Calculated properties

a Si vacancy near the interface of SiO2 on Si(001) under 1.5% biaxial tension, 2.1 Å into the Si from interface 1, at a site bonded to 4 Si by HISS (remark: one site in one model; one charge is only metastable; the defect moves or rebonds away from this site; includes a wider rearrangement of the stack; a lower state of another sort isn't counted; the same calculation in HSE06 missed its lab check) → transition level above valence band of Si (0/-1) 1.24 eV, transition level above valence band of Si (-1/-2) 1.55 eV